compound	system	method	remark	reaction energy (each species adsorbed separately) [eV]
hydrogenation of hfac* by CH3OH* to hfacH* and CH3O* on Ru(0001)	Hhfac: hexafluoroacetylacetone (enol), hfac: hexafluoroacetylacetonate	r2SCAN+rVV10//rev-vdW-DF2	not checked against measurements	-0.22